Computed values

Experiment gives Sn (Fd-3m) a Debye temperature of 210 K (gray, calorimetric, low-temperature limit). Experiment gives Sn (I41/amd) a Vickers hardness of 5 kgf/mm² (typical value), a longitudinal speed of sound of 3380 m/s (293 K) and a transverse speed of sound of 1.7 km/s (approximate). Calculations on diamond cubic Sn with DFT-LDA yield an empirically estimated Vickers hardness of 4.185 GPa, a polycrystalline longitudinal elastic wave velocity v$_l$ of 3.717 km s⁻¹, an aggregate shear-wave velocity V$_S$ of 2.153 km s⁻¹ and a Debye temperature from elastic constants of 221.9 K.